Sr2N (space group R-3m), (11-20) surface, 9.5 Å film / PBEsol / DOS within ~0.2 eV of E_F: 0.400 states/eV per atom
monoclinic lanthanum tantalate (001) surface (space group P21/c, no. 14), slab thickness = 11.5 Å / PBEsol / conduction band minimum below the vacuum level: 1.8 eV
trigonal ordered Mg0.25Zn0.75O (space group P3m1, no. 156), Ag_Zn (site 4 of 6), with 16.7% silver / PBEsol / net spin magnetization integrated over the cell: 0.998 μ_B / maximum local spin moment: 0.466 μ_B
orthorhombic NbIrGe (001) surface (space group Pnma, no. 62), slab thickness = 3.7 Å / PBE / DOS within ~0.2 eV of E_F: 0.784 states/eV per atom
rhombohedral scandium aluminate (ScAlO3) (space group R3, no. 146), Ti_Sc (site 2 of 2), 1 in every 8 substituted / PBEsol / energy of substitution: 2.2 eV
monoclinic ordered SiSe0.5S1.5 (space group Cm, no. 8) / LDA (remark: doubtful: it includes the strain energy of another functional's geometry) / enthalpy of mixing ΔH_mix from the C2/c end members SiSe2 and SiS2: 4.155 meV per atom
pyrite-type gold diantimonide (001) surface, slab thickness = 10.0 Å / PET-OMat-S (machine-learned potential) / E_surf: 0.3 J/m2
rhombohedral ordered Mg0.4Zn0.6O (space group R3m, no. 160), S_O (site 2 of 5), 1 in every 15 substituted / PBE / lattice parameter a: 3.311 Å / c: 40.35 Å / average distance from the impurity site to the 4 nearest atoms: 2.295 Å / relative change in volume per atom: 3.785 %
orthorhombic Ga2AlP2As (space group Imm2, no. 44), V_Ga^0 (next to 4 P), 30-atom supercell / LDA (remark: doubtful) / net spin magnetization integrated over the cell: 0.001 μ_B / maximum local spin moment: 0.000 μ_B
natisite-type lithium titanium silicate / PBEsol / harmonic average of the effective mass of holes over crystal directions: 1.496 mₑ
rhombohedral Li2TaNbO6 (space group R3, no. 146), Ta_Nb^0, 40-atom supercell / HSE06@PBE / calculated widest band gap in the vicinity of the Fermi level: 5.495 eV / calculated occupied-unoccupied gap: 5.495 eV
Zr2SiGe (space group P21/m), (010) surface, 5.8 Å film / PW91 / work function Φ: 3.5 eV